- Lu2SCl4 [C2/c, no. 15]: r2SCAN D_calc 3.73 g cm⁻³, decomposition energy ΔEd (compound minus competing phases) 21 meV per atom, cohesion energy 4.89 eV per atom
- Pd5Pb3 [Pmmn]: r2SCAN D_calc 12.62 g cm⁻³, cohesion energy 3.90 eV per atom, density of states at the Fermi level 0.47 per eV per atom
- WZ AlAs: r2SCAN D_calc 3.70 g cm⁻³, decomposition energy ΔEd (compound minus competing phases) 6 meV per atom, cohesion energy 3.85 eV per atom; vs experimental value: AlAs (F-43m): cohesive energy = 3.78 eV per atom (bulk 3D crystal); AlAs (phase not stated): density = 3760 kg/m³ (4 K)
- NiPt2PbSb2 [P63/mmc, no. 194]: r2SCAN D_calc 12.41 g cm⁻³, decomposition energy ΔEd (compound minus competing phases) 35 meV per atom, cohesion energy 4.32 eV per atom, density of states at the Fermi level 0.50 per eV per atom
- Cs6Ag3Ta2AsTe4S8 [Fddd]: r2SCAN+rVV10 D_calc 4.72 g cm⁻³, decomposition energy ΔEd (compound minus competing phases) 39 meV per atom, cohesion energy 3.87 eV per atom
- LuZn8Co15S32 [R3m, no. 160]: r2SCAN D_calc 4.79 g cm⁻³, decomposition energy ΔEd (compound minus competing phases) 66 meV per atom, cohesion energy 3.91 eV per atom
- 2H-YCuO2: r2SCAN+U D_calc 4.99 g cm⁻³, decomposition energy ΔEd (compound minus competing phases) 15 meV per atom
- BaLaY4O8 [Amm2]: r2SCAN D_calc 5.91 g cm⁻³, decomposition energy ΔEd (compound minus competing phases) 73 meV per atom, cohesion energy 6.78 eV per atom, density of states at the Fermi level 0.09 per eV per atom
- Ti4Sn2C3 [R-3m, no. 166]: r2SCAN D_calc 6.16 g cm⁻³, cohesion energy 6.11 eV per atom, density of states at the Fermi level 0.19 per eV per atom
- ScCu14Al [P4/mmm, no. 123]: r2SCAN D_calc 8.18 g cm⁻³, decomposition energy ΔEd (compound minus competing phases) 59 meV per atom, cohesion energy 3.94 eV per atom, density of states at the Fermi level 0.30 per eV per atom
- Be(HCO3)2 [P4122]: r2SCAN+rVV10 D_calc 2.02 g cm⁻³, decomposition energy ΔEd (compound minus competing phases) 18 meV per atom, cohesion energy 5.31 eV per atom
- K4Mg25 [I-43m]: r2SCAN D_calc 1.64 g cm⁻³, decomposition energy ΔEd (compound minus competing phases) 161 meV per atom, cohesion energy 1.43 eV per atom, density of states at the Fermi level 0.46 per eV per atom
- V3O7 [C2, no. 5]: r2SCAN D_calc 3.80 g cm⁻³, decomposition energy ΔEd (compound minus competing phases) 10 meV per atom, cohesion energy 5.91 eV per atom, density of states at the Fermi level 0.09 per eV per atom; vs experimental value: V3O7 (C2/c): density = 3.61 g/cm³
- Pt2Zn5Al [P4/mmm, no. 123]: r2SCAN D_calc 11.04 g cm⁻³, decomposition energy ΔEd (compound minus competing phases) 39 meV per atom, cohesion energy 3.28 eV per atom, density of states at the Fermi level 0.18 per eV per atom
- La15Cu16PdO48 [Cm, no. 8]: r2SCAN+U D_calc 7.09 g cm⁻³, decomposition energy ΔEd (compound minus competing phases) 60 meV per atom
- Mo25Re3 [Amm2]: r2SCAN D_calc 11.28 g cm⁻³, decomposition energy ΔEd (compound minus competing phases) 24 meV per atom, cohesion energy 5.81 eV per atom, density of states at the Fermi level 0.60 per eV per atom
- NaTiSi2O6 [C2/c]: r2SCAN D_calc 3.38 g cm⁻³, decomposition energy ΔEd (compound minus competing phases) -15 meV per atom, cohesion energy 6.17 eV per atom
- LaRu2Si2 [I4/mmm, no. 139]: r2SCAN+rVV10 D_calc 7.46 g cm⁻³, decomposition energy ΔEd (compound minus competing phases) -107 meV per atom, cohesion energy 6.39 eV per atom, density of states at the Fermi level 0.38 per eV per atom
- La2AlMoO6 [P21/c, no. 14]: r2SCAN+U D_calc 6.75 g cm⁻³, decomposition energy ΔEd (compound minus competing phases) 28 meV per atom
- TlReO3 [Cmcm]: r2SCAN D_calc 9.34 g cm⁻³, decomposition energy ΔEd (compound minus competing phases) 39 meV per atom, cohesion energy 5.09 eV per atom, density of states at the Fermi level 0.13 per eV per atom
- Ba16Cu7ThHfTe7O48 [Amm2, no. 38]: r2SCAN+U D_calc 6.97 g cm⁻³, decomposition energy ΔEd (compound minus competing phases) 31 meV per atom
- BaCu2TiS4 [Pbcm]: r2SCAN+rVV10 D_calc 4.21 g cm⁻³, decomposition energy ΔEd (compound minus competing phases) -24 meV per atom, cohesion energy 4.83 eV per atom
- Nb2OsAl3 [P63/mmc, no. 194]: LDA D_calc 8.43 g cm⁻³, decomposition energy ΔEd (compound minus competing phases) -2 meV per atom, density of states at the Fermi level 0.54 per eV per atom
- NiMoO4 [P2/c, no. 13]: r2SCAN+U+rVV10 D_calc 5.23 g cm⁻³, decomposition energy ΔEd (compound minus competing phases) 67 meV per atom
- LiBeVO4 [R3, no. 146]: r2SCAN D_calc 2.84 g cm⁻³, decomposition energy ΔEd (compound minus competing phases) -12 meV per atom, cohesion energy 5.73 eV per atom
- BaLaAu2Zn [Pmmn, no. 59]: r2SCAN D_calc 9.01 g cm⁻³, decomposition energy ΔEd (compound minus competing phases) 109 meV per atom, cohesion energy 3.50 eV per atom, density of states at the Fermi level 0.83 per eV per atom
- TaSiAs [Pnma, no. 62]: r2SCAN D_calc 9.76 g cm⁻³, decomposition energy ΔEd (compound minus competing phases) 79 meV per atom, cohesion energy 5.63 eV per atom, density of states at the Fermi level 0.14 per eV per atom
- Ac2GaN3 [Cmcm, no. 63]: r2SCAN+rVV10 D_calc 9.49 g cm⁻³, decomposition energy ΔEd (compound minus competing phases) 342 meV per atom, cohesion energy 5.06 eV per atom
- rhombohedral CsGeCl3 [R3m]: r2SCAN+rVV10 D_calc 3.37 g cm⁻³, decomposition energy ΔEd (compound minus competing phases) -16 meV per atom, cohesion energy 3.35 eV per atom; vs experimental value: CsGeCl3 (hexagonal): density = 3.15 g/cm³ (298 K)
- LaIrS [P213, no. 198]: r2SCAN D_calc 9.72 g cm⁻³, cohesion energy 5.87 eV per atom
- CaYGe3 [Pmmn]: r2SCAN D_calc 5.10 g cm⁻³, decomposition energy ΔEd (compound minus competing phases) 59 meV per atom, cohesion energy 4.24 eV per atom, density of states at the Fermi level 0.26 per eV per atom
- Hf2ZnN [Cmcm, no. 63]: r2SCAN D_calc 12.13 g cm⁻³, decomposition energy ΔEd (compound minus competing phases) 40 meV per atom, cohesion energy 5.89 eV per atom, density of states at the Fermi level 0.39 per eV per atom